DFT results

AsP, Ge dopant on an As site in a sheet, 6.25% Ge substitution; DFT-HSE06 (remark: doubtful); calculated largest eigenvalue gap in the neighborhood of the Fermi level: 1.264 eV
V2AuS4 [Imm2]; DFT-r2SCAN; length of lattice vector a: 3.204 Å; length of lattice vector b: 14.90 Å; unit cell dimension c: 5.564 Å; theoretical density: 5.338 g cm⁻³; average nearest-neighbour interatomic distance: 2.319 Å; mean Au–neighbor distance (2 nearest neighbors): 2.289 Å
MgTi2CuZn2CdSi2 [Amm2]; DFT-PBEsol; volume: 15.4 Å³ per atom
MgY3Ag4 [#123]; DFT-r2SCAN; mean density of states in a window of roughly ±0.4 eV centred on E_F: 0.679 states/eV per atom
Ti4AgIn3 [#139], neutral Ag vacancy, 32-atom cell, chemical potentials of the pure elements; DFT-HSE06 (remark: doubtful: it includes the strain energy of another functional's geometry); formation enthalpy: 1.82 eV
(100)-oriented BaPd2Au4 surface [#139], d_slab = 10.5 Å; DFT-r2SCAN; workfunction: 4.42 eV
SnGeSi7C3 [#8]; MS2; mean density of states in a window of roughly ±0.4 eV centred on E_F: 0.157 states/eV per atom
Co12CuPd3 [#187]; EAM (force field); bulk modulus: 170 GPa
6H-Ba4Ta2O9 [#176], P dopant on an O site (4-fold site), substituted fraction x = 1/18; DFT-r2SCAN; energy of substitution: 5.28 eV
(010)-oriented WCrO4 surface [#65], d_slab = 6.7 Å; DFT-PBEsol (remark: not the ground state); workfunction: 5.13 eV
beta-ZnMoO4, Pd dopant on a Zn site, substituted fraction x = 1/4; DFT-HSE06; calculated largest eigenvalue gap in the neighborhood of the Fermi level: 2.167 eV; calculated electronic gap between occupied and empty levels: 2.167 eV; total magnetic moment per cell: 2 Bohr magnetons; max. atomic spin moment m_s: 1.378 Bohr magnetons; vs lab value: undoped ZnMoO4 (wolframite, P2/c): band gap 3.22 eV
hexagonal MoP; DFT-r2SCAN; length of lattice vector a: 3.236 Å; unit cell dimension c: 3.182 Å; theoretical density: 7.304 g cm⁻³; average nearest-neighbour interatomic distance: 2.454 Å; mean P–neighbor distance (6 nearest neighbors): 2.454 Å; vs lab value: a = 3.23 Å (hP2), density 7.2 g/cm³ (X-ray)
ZrNbN [#129]; DFT-PBEsol (remark: without LO-TO splitting); maximum zone-center phonon frequency (no LO-TO splitting): 550 cm-1
SrH2O2 [#62], Pb dopant on a Sr site, substituted fraction x = 1/8; DFT-HSE06; calculated largest eigenvalue gap in the neighborhood of the Fermi level: 5.186 eV; calculated electronic gap between occupied and empty levels: 5.186 eV
NbSn3S8 [#12], sheet, 2-layer slab; r2SCAN+D3(BJ) (remark: doubtful: the cells may differ in a second way, such as a distortion that only some of them made, so their differences needn't come from the stated change); mean density of states in a window of roughly ±0.2 eV centred on E_F: 0.177 states/eV per atom
SnSiGe2C4 [I212121]; DFT-HSE06; calculated electronic band gap: 2.22 eV
(001)-oriented Co3Si surface [#63], d_slab = 10.9 Å; BLYP; total magnetic moment per atom: 0.81 μ_B/atom
(10-10)-oriented Sc6PdSi2 surface [#189], d_slab = 12.6 Å; DFT-PBEsol; surface energy γ: 1.34 J m⁻²
SrZn3Ga [#107], neutral Ga vacancy, 25-atom cell, chemical potentials of the pure elements; WC (remark: doubtful: it includes the strain energy of another functional's geometry); formation enthalpy: 1.95 eV
Li2MgIrO4 [#10], neutral Li vacancy (site 2 of 2), supercell of 32 atoms; DFT-PBEsol; mean density of states in a window of roughly ±0.4 eV centred on E_F: 0.453 states/eV per atom; spin polarization near E_F: -23.76 %; max. atomic spin moment m_s: 0.489 Bohr magnetons
CuAlSeTe [#9]; MS0; m_h* (harmonic average over directions): 0.356 m0
In5GaSe6 [#156], Al dopant on an In site (site 2 of 5), substituted fraction x = 1/20; r2SCAN+D3(BJ); energy of substitution: -0.35 eV
Cs2RbAsF6 [Fm-3m], (110) surface, 13.3 Å film; HISS+SOC; CBM depth below vacuum: 0.96 eV
CaAu6Ga2 [#162], neutral Ga vacancy, 27-atom cell, chemical potentials of the pure elements; SevenNet-0 (machine-learned potential); formation enthalpy: 0.90 eV